Computed values

reaction Al(CH3CH(CH2)CH3)3* + ScCp2Cl* → Al(CH3CH(CH2)CH3)3Cl* + ScCp2* on Al/Sc-terminated Al3Sc(111) | r²SCAN+rVV10//rev-vdW-DF2 (remark: the same calculation in rev-vdW-DF2 missed its lab check; the path may rise further; only an estimate, as no saddle converged) | activation energy E_a (reference: reactants adsorbed separately) 0.72 eV
isolated slab with 8 metal-atom layers built from bulk ferroelectric Pca21 HfO2 in the (011) orientation, c as the polar axis, biaxial strain of -3%, no adsorbates | one-shot HSE06 on r²SCAN+rVV10 orbitals and geometries (remark: not checked against measurements; includes the effect of the field from its faces' net charge; it may have no barrier to the lower form; only metastable) | surface excess energy per unit area, averaged over both sides and referenced to the equally strained crystal 2.051 J/m2 | energy difference ΔE relative to the undeformed monoclinic (P21/c) bulk crystal 714.9 meV per cation